According to r²SCAN, an O atom (bonded to 3 In and 1 Ga at 1.98 to 2.25 Å) in amorphous InGaZnO4 generated with a cooling rate of 270 K/ps (undefected host, quenched structure no. 5) (remark: such values missed their lab check; a learned potential made the glass; the sign means little, as η is near 1) has a C_Q (e²qQ/h) of ¹⁷O of 1.06 MHz and a η (EFG) of 0.97.